Within HSE06+D3(BJ), InSb<sub>3</sub>SeTe<sub>5</sub> (space group R3m) (lattice parameters set to BiSb<sub>3</sub>SeTe<sub>5</sub> values) is found to have a theoretical VBM–CBM gap of 0.54 eV.